First-principles data

With r2SCAN meta-GGA, we obtain for an NbOI2-type monolayer of TaOClBr (Cl above, Br below) (in a form with no polar shift, on the polar form's lattice) (remark: not checked against measurements; it has no polar well) an energy relative to the polar form of 0.02 meV per 8-atom cell.